DFT results

formula & case & method & result \\
\hline
the third transition state in the aqueous cleavage of the Si-O bond of Si(OH)2F-OH by H3PO4 & 3 further explicit waters, etchant at 1 mol/L, associative path; at this point: Si-O breaks & B3LYP-D4/C-PCM & interatomic distance r(Si-O) for the bond to the departing group 2.378 Å; imaginary frequency magnitude 143 1/cm \\
the intermediate in the aqueous cleavage of the Si-O bond of Si(OH)2-O in the ring Si(OH)2O(Si(OH)2O)3 (a cluster model of SiO2) by water (helped by H3PO4) & 3 further explicit waters, etchant at 1 mol/L, associative path; at this point: adduct & B3LYP-D4/C-PCM & interatomic distance r(Si-O) for the bond to the departing group 1.723 Å \\